Computed values

InAu2PtSr [Imm2] | DFT-r2SCAN | enthalpy of formation: -0.63 eV atom⁻¹
Pu2YI6 [C2/m] | r²SCAN+rVV10 | enthalpy of formation: -1.40 eV atom⁻¹